First-principles data

At the r²SCAN level, H at an interstitial site in amorphous In-W oxide (In:W = 5:1 at. ratio) (charge: -1, H–In bond: 1.74 Å, nearest O to H: 2.41 Å) (remark: a learned potential made the glass; this method's wavenumbers just missed their lab check) shows a highest harmonic wavenumber of H of 1764 cm-1 and a Bader charge of H of -0.39 e.
At the LAK ΔSCF on r2SCAN geometries level, a Ga atom (with a share of the trapped electrons; neighbours O at 1.89, 1.90 and 1.90 Å; nearest metal Ga at 2.44 Å; 3.6 Å from the defect) at interstitial H (charge -1; as a hydroxyl; nearest metals Ga at 2.4 Å, Ga at 2.5 Å, Ga at 2.6 Å, Ga at 2.6 Å and Ga at 2.9 Å) in amorphous Ga<sub>2</sub>O<sub>3</sub> (remark: not checked against measurements; a learned potential made the glass; metals trap two of the electrons; includes a lasting rearrangement of the glass; without the cell's charged background, about 0.2 eV higher per unit of positive charge) shows a core-level Ga 2p binding-energy shift (relative to its element's mean in the defect-free film) of -0.08 eV.
According to DD-PBE0 on HSE06 geometries, Al on Zr's site next to interstitial H in HfZrO4 [Pc] (polar orthorhombic phase, Hf and Zr in alternate (001) planes, charge -1, spin 1/2, about C1 symmetry, nucleus: Zr with 7 O at 2.06 to 2.28 Å, 3.47 Å from the atom with the most spin) (remark: this charge is never the stable one) has a net spin on the atom (in its Voronoi cell) of 0.058 electrons.
According to HSE06 on r2SCAN geometries, a Ga atom (bonded to 6 O at 1.91 to 2.16 Å) in non-crystalline In–Ga–Zn oxide with [In]:[Ga]:[Zn] = 3:2:1 (quenched sample no. 5, free of defects) (remark: such values missed their lab check; a learned potential made the glass) has a quadrupole coupling C_Q of ⁷¹Ga of 16.5 MHz.
According to PW6B95-D3(BJ)//ωB97X-D3(BJ), the precursor complex for the gas-phase SiH<sub>2</sub>I<sub>2</sub> + SiHCl → SiH<sub>2</sub>ISiHClI insertion (2S+1 = 1) (remark: not checked against measurements) has an enthalpy at 298 K relative to the separated reactants of -42.2 kJ/mol.
According to RPBE//r2SCAN+rVV10, the reaction H(surface) + HBr(g) → Br(surface) + H2(g) on 4H-SiC(000-1), with one H on each top C atom, after replacing 6.1 H per nm² by Br (0.98 nm² cell) (remark: r2SCAN+rVV10 missed its lab check on metals; on the hexagonally stacked one of this polytype's two terraces) has a mean reaction energy (from zero up to this coverage) of 1.19 eV and a mean reaction energy (from 3.1 per nm² up to this coverage) of 1.54 eV.
At the LAK with a full core hole on r2SCAN geometries level, an O atom (neighbours Ga at 1.86 Å (which has 4 O), In at 2.11 Å (5 O), In at 2.14 Å (4 O)) in InGaZnO<sub>4</sub> in a low-density amorphous state at 4.75 g/cm³ (defect-free quenched configuration #7, spectral broadening 1 eV, measured ZnO peak used as the energy calibration standard) (remark: not checked against measurements; a learned potential made the glass) shows a peak cross-section of the O K-edge absorption (1st of 2 peaks) of 0.96 Mb and a peak cross-section of the O K-edge absorption (2nd of 2 peaks) of 0.90 Mb.
At the G0W0@ωB97X-D3(BJ)//ωB97X-D3(BJ) level, gaseous Rh(Me-amd)(C2H4) (name: (N,N'-dimethylacetamidinato)(ethylene)rhodium) (remark: not checked against measurements) shows a binding energy of occupied level 19 (counted from the highest, with levels of like energy grouped) of 22.9 eV, a binding energy of occupied level 20 (counted from the highest, with levels of like energy grouped) of 23.7 eV, a binding energy of occupied level 21 (counted from the highest, with levels of like energy grouped) of 26.5 eV and a binding energy of occupied level 22 (counted from the highest, with levels of like energy grouped) of 29.1 eV.
According to PBEsol on HSE06 geometries, S on O's site next to Sn on Si's site in α-quartz SiO2 [P3221] (charge -1, spin 1/2, about C1 symmetry, nucleus: O with 1 Si at 1.59 Å and 1 Sn at 2.01 Å, 2.01 Å from the atom with the most spin) has an isotropic ¹⁷O hyperfine coupling a of -104 MHz, an axial ¹⁷O hyperfine coupling b (A∥ = a + 2b) of -23.9 MHz, a quadrupole coupling eQVzz/h of ¹⁷O of 3.62 MHz and a net spin on the atom (in its Voronoi cell) of 0.156 electrons.
According to ωB97M-V/SMD//B3LYP-D4, the aqueous cleavage of the Si-O bond of Si(OH)F2-OSiH3 (a cluster model of SiO2) by HF (4 further explicit waters, etchant at 1 mol/L, an alternative to the lowest path found, associative path) (remark: this method missed its lab check) has a Gibbs energy barrier at 25 °C (largest rise from the reactants or any minimum reached first) of 37.6 kJ/mol.
At the PBEsol on rescaled r2SCAN geometries level, an added carbon atom in amorphous Ru<sub>80</sub>P<sub>20</sub> (single cell, lowest-energy configuration, local environment Ru (2.06, 2.07, 2.07, 2.11, 2.19, 2.20 Å), no ZPE) (remark: not checked against measurements; a learned potential made the glass) shows a solution energy at the most stable site (per atom, from diamond) of 0.27 eV.
According to PBEsol, the band of the Si-H stretch of SiH bonded to three Si (3 modes per cell) beside the reacting site before the step SiHCl3(g) → SiCl3* + H* (at two bonded surface atoms (bare Si and bare Si)) on H-terminated Si(110) (apart from the reaction site) (1.3 nm² supercell) has a harmonic wavenumber (intensity-weighted mean) of 2075 cm-1.
According to ωB97M-V/C-PCM//B3LYP-D4, the aqueous cleavage of the Si-Si bond of SiH2-SiH2 in the ring SiH2(SiH2)4 (a cluster model of amorphous silicon) by HF (3 extra explicit H2O, [etchant] = 1 M, direct route, no adduct) (remark: this method missed its lab check) has a Gibbs energy of the reactant complex relative to the separated reactants (25 °C) of 30.2 kJ/mol, a Gibbs energy of the transition state relative to the separated reactants (Si-F forms, Si-Si breaks and 4 H transfers, 25 °C) of 115.5 kJ/mol and a Gibbs energy of the product complex relative to the separated reactants (25 °C) of -57.4 kJ/mol.
According to r2SCAN on r2SCAN+rVV10 geometries, a C atom (bonded to 3 H and C) of intact adsorbed EtCOOH on Ir(111)-(2×2) with 0.25 ML of O in fcc sites (adsorbate coverage of 0.98 per nm²) (remark: at best metastable, as a reacted form is lower) has a Bader charge of C (ground state) of -0.03 e.
At the HSE06//r2SCAN+rVV10 level, the removal of one surface atom as CO(g) on diamond(111), with one H on each top C atom, after adsorbing 9.1 O per nm² (0.88 nm² cell) (remark: not checked against measurements; an upper bound) shows a removal energy (at the easiest site found, with any ligands taken from the surface) of 5.26 eV.
At the HSE06 level, a Si vacancy with added 2 H near the interface of SiO2 on the polar faces of 4H-SiC (4H-SiC(0001) Si-face/SiO<sub>2</sub>, interface no. 1, 0.7 Å on the semiconductor side) (remark: one site in one model; shallow levels aren't counted; the passivant doesn't stay bonded at the defect; the defect moves or rebonds away from this site; includes a wider rearrangement of the stack; its depth differs with its charge; a broken-symmetry spin state) shows a stable charge with the Fermi level at the VBM of 4H-SiC of 4 e and a stable charge with the Fermi level at the CBM of 4H-SiC of -2 e.